orthorhombic Ti4O7Te [Pmm2, #25] / MACE-MPA-0 (machine-learned potential) / bulk modulus B: 63 GPa